Formula & Symmetry & Theory & net magnetic moment μ [μB per atom] \\
\hline
Fe2PtPd & P4/mmm & HSE06 & 1.81 \\